First-principles data

When Ga2PAs (Cm) is calculated with PBE, the computed VBM–CBM gap is 0.81 eV. Experiment gives GaP0.5As0.5 (alloy, F-43m) a band gap of 2.05 eV.